Computed values

1. TiSi2O6 (space group C2): r2SCANh net magnetic moment μ 0.0 μ_B/atom
2. LiFeSi2O6 (space group P21): r2SCAN+U density ρ 1.36 g cm⁻³, signed distance to the hull of all other phases (positive above) 120 meV per atom
3. GdScSb (space group P4/nmm): r2SCAN+rVV10 average binding energy of interstitial F 5.27 eV atom⁻¹, relative volume change on filling with fluorine 5.8 %, energy above the convex hull of competing phases when fully loaded with fluorine 122 meV per atom, average binding energy of inserted F 5.27 eV, magnitude of the volume change per added F atom 4.5 Å3
4. MnFeNiPt2 (space group Cm): r²SCAN highest magnetic moment on any atom 3.84 Bohr magnetons, magnetic polarization J 1.43 T, magnitude of the spin polarisation P at the Fermi energy 38 %, min(E_non-FM) − E_FM 7 meV per magnetic atom
5. Sr2MnAlO5 (space group Ima2): r²SCAN shear modulus μ 64 GPa, tensile modulus 165 GPa
6. Ba2LaNbO6 (space group C2/m): PBE net magnetic moment μ 0.0 μ_B/atom
7. LiFeS2 (space group Cm): r²SCAN density ρ 2.64 g cm⁻³, signed distance to the hull of all other phases (positive above) 37 meV per atom, crystal binding energy relative to isolated atoms 3.95 eV atom⁻¹
8. RbNa3SnO3 (space group P21): r²SCAN net magnetic moment μ 0.0 μ_B/atom
9. orthorhombic AgInSe2: HSE06 calculated band-gap energy 1.0 eV [experiment: AgInSe2 (chalcopyrite, I-42d): band gap 1.24 eV (direct)]
10. LaCo3Ni2 (space group P6/mmm), compare: mixture: RPBE against the same mixture RPBE formation energy with respect to the mixture of competing phases 58 meV per atom
11. NaAgSiS3 (space group Cc): HSEsol calculated lowest direct bandgap 3.63 eV, density ρ 3.19 g cm⁻³, signed distance to the hull of all other phases (positive above) 31 meV per atom
12. CsPdPtSe3 (space group C2/m): r2SCAN+rVV10 ΔH_f -0.8 eV atom⁻¹
13. (112) TaVSi surface (space group P4/nmm): r²SCAN γ_surf 2.8 J m-2
14. Li6Pt2Sn (space group R-3m): r²SCAN volume 15 Å3/atom
15. NaScS2 (space group R-3m): diffusion Monte Carlo on cohesion (with LDA's fixed nodes, against r2SCAN+rVV10) diffusion Monte Carlo correction to the cohesive energy -0.15 eV atom⁻¹
16. SnH4 (space group I41/a): rev-vdW-DF2 net magnetic moment μ 0.0 μ_B/atom